Simulation summary

* hydroxylated α-cristobalite SiO2(101) (single silanols, 4.9 OH/nm²), band of the rock of CH3 bonded to C (mixed with the skeletal bend at C bonded to three C and N; the 4th highest in wavenumber of 4 such; one mode per cell) at the reacting site after the step O-H* + Mo(NtBu)2(NMe2)2 → O-Mo(NtBu)2(NMe2)* + HNMe2, cell area 1.6 nm²: r²SCAN+rVV10 (remark: such values missed their lab check in r2SCAN+rVV10; the product may have lower forms; less sure, as it couples to atoms that were held) harm. freq. 569 cm⁻¹, harmonic frequency ω of the deuterated analog (D for H) 505 cm⁻¹
* H/Si(110) at 1 ML coverage (one H atop each surface Si), loss peak (mostly the Si-H stretch of SiH bonded to three Si) in the infrared difference spectrum (after less before, reacting groups only, field normal to the surface, 20 cm-1 line width) of the step Si-H* + SiMe3(NMe2) → Si-SiMe3* + HNMe2, cell area 1.3 nm²: r²SCAN+rVV10 (remark: the product may have lower forms) harm. freq. 2147 cm⁻¹